With HSE06, we obtain for the (10-10) surface of Mg6MnGa2 (space group P-62m) (6.9 Å film) (remark: not the ground state) a calculated band gap of 0.00 eV.

Calculations on a Ga-on-Pb substitution (GaPb) (site 2 of 4) in lead cadmium tin telluride (Pb<sub>4</sub>Cd<sub>2</sub>SnTe<sub>7</sub>) (space group Cm) (1 in 12) with SG4 yield a ΔE<sub>sub</sub> of 0.49 eV.

With DD-PBE0, we obtain for a neutral O vacancy in Rb5AgO2Te (space group P4/mmm) (36-atom cell) (remark: doubtful) a calculated maximum gap around the Fermi energy of 2.093 eV.

Calculations on LiScTiRuO6 (space group P21) with r2SCAN yield an atomic volume of 10.2 A^3/atom.

Calculations on intermetallic Ni<sub>3</sub>Cu<sub>4</sub> (space group C2/m) with PBEsol yield an E<sub>form</sub> of 0.01 eV atom⁻¹.

Calculations on intermetallic Au<sub>2</sub>Ga<sub>2</sub>Sn (space group P6<sub>3</sub>/mmc) with r2SCAN yield a lattice parameter along the a axis of 4.282 angstrom and a lattice constant c of 12.83 angstrom.

With PBEsol, we obtain for a Zn-on-Mo substitution (ZnMo) in A15 Mo<sub>3</sub>Ir (1 in 24) a DOS within ~0.4 eV of E<sub>F</sub> of 0.986 states/eV per atom.

Calculations on a neutral Se-on-Mo antisite (site 3 of 4) in a sheet of TiMo4S8Se2 (30-atom cell, from the pure elements) with MS-PBEl (remark: doubtful: it includes the strain energy of another functional's geometry) yield a defect formation enthalpy ΔH<sub>f</sub> of 5.92 eV.